DFT results

crystal, case, functional, remark, C_Q(¹⁷O) [MHz], asymmetry parameter η of the electric field gradient tensor
InGaZnO4 quenched into the amorphous state at 3 K ps⁻¹, "O atom (bonded to 1 Ga and 2 Zn; 2.75 Å from the defect) at interstitial H (charge +1; as a hydroxyl; nearest metals Zn at 2.6 Å, Ga at 2.6 Å, Zn at 2.7 Å, In at 2.8 Å and In at 3.2 Å)", r2SCAN, such values missed their lab check; a learned potential made the glass; includes a lasting rearrangement of the glass, 5.17, 0.37